AlIn$_{3}$P$_{4}$ (11$\bar{2}$0) [P3m1, no. 156], 6.1 Å film
functional: DFT (PBEsol)
surface energy: 0.70 J/m2

SrCu2Sb2 [P4/nmm], (100) surface, 6.8 Å film
functional: DFT (PBEsol)
surface energy: 0.70 J/m2

GaInN$_{2}$ (11$\bar{2}$0) [P3m1, no. 156], 8.4 Å film
functional: RPBE
remark: doubtful: it includes the strain energy of another functional's geometry
surface energy: 1.11 J/m2

BaGa$_{8}$Sc (010) [C2/m, no. 12], 4.6 Å film
functional: MACE-MPA-0 (machine-learned potential)
surface energy: 0.58 J/m2

face-centered tetragonal indium (001), 20.2 Å film
functional: DFT (PBEsol)
surface energy: 0.49 J/m2
experimental value: In (I4/mmm): mean surface energy 0.63 J/m² (generally measured just below the melting point)

BiNa (110) [P4/mmm, no. 123], 12.0 Å film
functional: PBE+D3
surface energy: 0.47 J/m2

lead telluride (110) [Fm$\bar{3}$m, no. 225], 4.5 Å film
functional: DFT-LDA
surface energy: 0.33 J/m2

hcp titanium (0001), 20.9 Å film
functional: DFT (PBEsol)
surface energy: 2.16 J/m2
experimental value: Ti (P63/mmc): mean surface energy 1.7 J/m²